Simulation summary

Q: What does r2SCAN+rVV10 give for monoclinic C10H10N2O6 [P21/c, No. 14]?
A: The c-axis hole effective mass is 1.8 m0 and the b-axis hole mass mh,b is 4.5 m0.

Q: What does r2SCAN+rVV10 give for triclinic K2MnP2S7 [P-1, No. 2]?
A: The hole mass 24° off the (010) normal is 12 m0, the hole effective mass at 13° from [110] is 28 m0 and the m* of holes at 22° from the normal to (001) is 29 m0.

Q: What does r²SCAN give for monoclinic K3VMo3O13·2H2O [C2/m, No. 12]?
A: The effective hole mass along a direction tilted 7° from the c axis is 20 m0.

Q: What does r2SCAN+rVV10 give for monoclinic C8H4CaO4 [P21/c, No. 14]?
A: The b-axis hole mass mh,b is 9.5 m0, the hole effective mass at 18° from [10−1] is 12 m0 and the hole effective mass at 2° from [101] is 19 m0.

Task: estimate the r²SCAN result for KTlUO4 [I4mm].
Answer: hole effective mass in the ab plane 5.0 m0 and c-axis hole effective mass 1.3 m0

Q: What does r²SCAN give for Sr6Ga2RuO12 [C2/m]?
A: The hole effective mass mh* at 4° from the (100) normal is 14 m0, the b-axis hole mass mh,b is 16 m0 and the effective hole mass along a direction tilted 4° from the c axis is 19 m0.

Q: What does r2SCAN+rVV10 give for monoclinic CrS4SnTl [Pm, No. 6]?
A: The m* of holes at 3° from the normal to (001) is 0.51 m0, the b-axis hole mass mh,b is 1.8 m0 and the hole effective mass at 3 degrees from the crystallographic a direction is 3.5 m0.

Task: estimate the r2SCAN+rVV10 result for tetragonal BrClGd2O2 [P4mm, No. 99].
Answer: hole effective mass in the ab plane 1.8 m0 and c-axis hole effective mass 2.1 m0

Q: What does r²SCAN give for NaLiF2 [R-3m]?
A: The hole effective mass in the ab plane is 6.5 m0 and the c-axis hole effective mass is 6.0 m0.

Task: estimate the r2SCAN+rVV10 result for orthorhombic Cs2Po2Pt [Immm, No. 71].
Answer: b-axis hole mass mh,b 0.62 m0, hole effective mass along [100] 1.2 m0 and c-axis hole effective mass 2.2 m0

Task: estimate the r2SCAN+rVV10 result for monoclinic C15H13ClN2O [P21, No. 4].
Answer: b-axis hole mass mh,b 5.0 m0, hole effective mass at 12° from [101] 6.2 m0 and hole effective mass at 24° from [10−1] 20 m0

Task: estimate the r2SCAN+U result for tetragonal Fe3O12Sr4W [P4/mmm, No. 123].
Answer: hole effective mass in the ab plane 2.3 m0 and c-axis hole effective mass 0.35 m0

Q: What does r²SCAN give for BaNbAsO6 [P312]?
A: The hole effective mass in the ab plane is 2.5 m0 and the c-axis hole effective mass is 1.4 m0.

Task: estimate the r2SCAN+rVV10 result for C8H17N3O4S2 [P21].
Answer: hole effective mass along [100] 2.3 m0

Task: estimate the r2SCAN+rVV10 result for trigonal Cl6InNaSr [P-31c, No. 163].
Answer: hole effective mass in the ab plane 13 m0 and c-axis hole effective mass 1.6 m0

Q: What does r²SCAN give for α-potassium holmium double tungstate?
A: The m* of holes at 17° from the normal to (001) is 3.4 m0, the hole effective mass at 17 degrees from the crystallographic a direction is 4.5 m0 and the b-axis hole mass mh,b is 28 m0.

Q: What does r2SCAN+rVV10 give for orthorhombic Ba3GeSe4 [Pmn21, No. 31]?
A: The hole effective mass along [100] is 0.74 m0, the b-axis hole mass mh,b is 2.8 m0 and the c-axis hole effective mass is 3.0 m0.

Task: estimate the r²SCAN result for HfFeH3 [Cmcm].
Answer: c-axis hole effective mass 2.6 m0, b-axis hole mass mh,b 5.5 m0 and hole effective mass along [100] 11 m0

Q: What does r2SCAN+rVV10 give for monoclinic C4H8CdCl2N8 [P21/c, No. 14]?
A: The effective hole mass along a direction tilted 3° from the c axis is 1.4 m0, the b-axis hole mass mh,b is 3.4 m0 and the hole effective mass mh* at 3° from the (100) normal is 8.8 m0.

Q: What does r2SCAN+rVV10 give for trigonal magnesium alanate (MgAl2H8) [P-3m1, No. 164]?
A: The hole effective mass in the ab plane is 1.4 m0 and the c-axis hole effective mass is 2.1 m0.

Task: estimate the r2SCAN+U result for tetragonal O7Sr3TiV [I4mm, No. 107].
Answer: hole effective mass in the ab plane 1.8 m0

Task: estimate the r2SCAN+U result for monoclinic CrF6Ti [C2/m, No. 12].
Answer: hole effective mass mh* at 2° from the (100) normal 4.4 m0, b-axis hole mass mh,b 42 m0 and effective hole mass along a direction tilted 2° from the c axis 44 m0

Q: What does r2SCAN+rVV10 give for CsLi2Cl2F [Cmcm]?
A: The b-axis hole mass mh,b is 3.0 m0, the c-axis hole effective mass is 3.0 m0 and the hole effective mass along [100] is 31 m0.

Q: What does r²SCAN give for monoclinic CoHfNaS3 [P21/m, No. 11]?
A: The b-axis hole mass mh,b is 0.96 m0, the hole effective mass at 6° from [10−1] is 2.7 m0 and the effective hole mass mh parallel to [101] is 6.3 m0.

Task: estimate the r2SCAN+U result for monoclinic CoCrF6Rb [C2/m, No. 12].
Answer: hole effective mass at 27° from [101] 20 m0 and b-axis hole mass mh,b 27 m0

Task: estimate the r2SCAN+rVV10 result for hexagonal phosphorus pentafluoride (PF5) [P63/mmc, No. 194].
Answer: hole effective mass in the ab plane 19 m0 and c-axis hole effective mass 8.8 m0

Q: What does r2SCAN+rVV10 give for C3H9Br3P2 [P21/c]?
A: The b-axis hole mass mh,b is 0.94 m0, the effective hole mass along a direction tilted 6° from the c axis is 3.0 m0 and the hole effective mass mh* at 6° from the (100) normal is 23 m0.

Task: estimate the r²SCAN result for monoclinic K3Pb2RbZn2 [Pm, No. 6].
Answer: hole effective mass at 12° from [10−1] 0.62 m0, b-axis hole mass mh,b 0.91 m0 and hole effective mass at 14° from [101] 3.1 m0

Q: What does r2SCAN+rVV10 give for monoclinic In6SnTe10 [C2, No. 5]?
A: The b-axis hole mass mh,b is 0.92 m0, the m* of holes at 7° from the normal to (001) is 1.1 m0 and the hole effective mass at 7 degrees from the crystallographic a direction is 2.5 m0.

Q: What does r2SCAN+U give for triclinic AlLi5Ni4O10 [P1, No. 1]?
A: The hole effective mass at 13 degrees from the crystallographic a direction is 1.2 m0 and the hole mass mh at 13° off the b-axis is 3.5 m0.

Q: What does r²SCAN give for tetragonal CdFeO8Pa2 [I-4, No. 82]?
A: The hole effective mass in the ab plane is 3.8 m0 and the c-axis hole effective mass is 7.2 m0.

Q: What does r2SCAN+U give for trigonal BaF6MoTl [P-31c, No. 163]?
A: The hole effective mass in the ab plane is 3.7 m0 and the c-axis hole effective mass is 5.4 m0.